Calculated properties

1. tetragonal CaMoS2Cl in I-4m2, No. 119: LDA lattice constant a 3.822 Å, lattice constant c 15.58 Å, density 3.437 g/cm³, mean distance to the nearest neighbour 2.435 Å, shortest distance between two atoms 2.261 Å
2. α-PtO2 in P-3m1, No. 164, 2D form, 4-layer: PBEsol ionization potential 6.91 eV
3. rhombohedral Hf3SSe5 in R3, No. 146, 2D form, 1 ML: r2SCAN+D3(BJ) hole mass (harmonic mean over directions) 0.210 m_e
4. trigonal ordered MoSSe0.75Te0.25 in P3m1, No. 156, In_Mo center (site 1 of 4), site fraction 1/12: PBE+D3(BJ) (remark: doubtful) net spin moment of the cell 0.238 μB, largest spin moment on one atom 0.037 μB
5. monoclinic CuAlI4 (copper aluminum iodide) in C2/m, No. 12: HSE06 theoretical band gap 1.44 eV
6. wurtzite AlN in P63mc, (11-20) surface, 9.4 Å film: r2SCAN+D4 electron affinity 2.42 eV [experimental value: AlN (wurtzite, P63mc): electron affinity 1.9 eV (298 K)]
7. Ta3GeO8 in I-42m: PBE density 8.861 g/cm³, mean distance to the nearest neighbour 1.978 Å, lattice constant a 5.057 Å, lattice constant c 10.90 Å, mean distance from Ta to its 4 nearest neighbours 1.962 Å
8. orthorhombic PbSiCSn in Pmm2, No. 25: rev-vdW-DF2 lattice constant a 3.126 Å, lattice constant b 3.419 Å, lattice constant c 8.504 Å, density 6.686 g/cm³, mean distance to the nearest neighbour 2.217 Å, mean spacing of the layers 8.504 Å
9. Sn3GeSSe7 in Pm, sheet, 2 layers: PBE+D3(BJ) (remark: doubtful) electron affinity 5.52 eV
10. orthorhombic ordered PbTi0.5Hf0.5O3 in Pmm2, No. 25, O_i^{0} center, 30-atom cell, μi = μi(pure element): LDA defect formation energy 0.36 eV
11. CaMgS2 in R-3m, (10-10) surface, 4.5 Å film: PBE+D3 theoretical smallest direct gap 2.259 eV
12. otavite (CdCO3) in R-3c, No. 167, B_C center, doped with 25% boron: PBEsol lattice constant a 4.960 Å, lattice constant c 16.20 Å, mean distance from the doped site to its 3 nearest neighbours 1.368 Å, change in volume per atom 0.110 %
13. CoNiCu in P3m1, (11-20) surface, 3.8 Å film: PBE density of states within about 0.2 eV of the Fermi level 1.285 states/eV per atom, spin polarisation near the Fermi level -71.62 %, largest spin moment on one atom 1.924 μB
14. monoclinic InGaAl4P4As2 in C2, No. 5: HSE06 theoretical band gap 2.08 eV
15. trigonal ordered ZnSe0.5Te0.5 in P3m1, No. 156, (11-20) face, film thickness 8.3 Å: PBEsol+U electron affinity 3.54 eV
16. rhombohedral ordered YSc0.5In0.5N2 in R-3m, No. 166, (11-20) face, film thickness 8.4 Å: PBEsol surface energy 2.27 J/m²
17. tetragonal Sn2CuO3 (tin copper oxide) in P4/nmm, No. 129, 2D form, 1 ML: rev-vdW-DF2 density of states within about 0.2 eV of the Fermi level 0.186 states/eV per atom
18. intermetallic LaIn3, (111)-cut slab, thickness ~8 Å, Pb replacing the outermost In atoms: PBE work function 3.61 eV
19. monoclinic Hf5ZrN6 (hafnium zirconium nitride) in C2/m, No. 12: PBEsol energy of formation -1.98 eV per atom
20. tetragonal ordered AlAs0.5P0.5 in P-4m2, No. 115: PBE (remark: doubtful) static permittivity 11.0
21. monoclinic ordered Hf0.75Ti0.25S2 in P2/m, No. 10, 2D form, 1 ML: r2SCAN+D3(BJ) energy of formation -1.72 eV per atom
22. orthorhombic intermetallic Cu3Al in Pmmn, No. 59, (100) face, film thickness 6.4 Å: r2SCAN (remark: doubtful: it includes the strain energy of another functional's geometry) surface energy 1.53 J/m²
23. cubic ordered CuI0.25Cl0.75 in P-43m, No. 215: GFN1-xTB (tight binding) mean electron mass 0.34 electron masses
24. tetragonal CdTeMoO6 in P-42_1m, No. 113, 2D form, 1 ML: HSE06@PBE electron affinity 4.19 eV
25. monoclinic Sr4Mg2P3Cl3 in C2/m, No. 12: r2SCAN (remark: doubtful: the gap is so narrow that the bands may be inverted) hole mass (harmonic mean over directions) 0.708 m_e
26. Hf3Se2S4, 2D form: revPBE ionization potential 5.94 eV
27. tetragonal TaVC2 (tantalum vanadium carbide) in P4/mmm, No. 123: r2SCAN density of states within about 0.2 eV of the Fermi level 0.474 states/eV per atom, mean Fermi velocity 5.518 10⁵ m/s
28. LaOBiS2 in P4/nmm, sheet, 2 layers: PBE+D3(BJ) ionization potential 5.15 eV
29. tetragonal KCuH3 (potassium copper hydride) in I4/mcm, No. 140, C_i^{0} center, 30-atom cell, μi = μi(pure element): r2SCAN defect formation energy 1.39 eV
30. monoclinic Ga2Al3NP4 in Cm, No. 8: SevenNet-0 (machine-learned potential) shear modulus (Hill average) 35.10 GPa, Young's modulus (Hill average) 93.09 GPa, Poisson's ratio (Hill average) 0.326, Vickers hardness (empirical estimate) 5.300 GPa, longitudinal speed of sound in a polycrystal 6.508 km/s, transverse speed of sound in a polycrystal 3.307 km/s
31. rhombohedral ScSbSeTe2 in R3m, No. 160, P_Te center (next to 3 Sc), site fraction 1/14: PET-OMAD-S (machine-learned potential) (remark: doubtful: it includes the strain energy of another functional's geometry) substitution energy 1.23 eV
32. trigonal CrPtSe4 (chromium platinum selenide) in P-3m1, No. 164, Sb_Se center (next to 3 Cr), site fraction 1/16: vdW-DF2 density of states within about 0.4 eV of the Fermi level 0.308 states/eV per atom, spin polarisation near the Fermi level 25.35 %, net spin moment of the cell 9.859 μB, largest spin moment on one atom 2.862 μB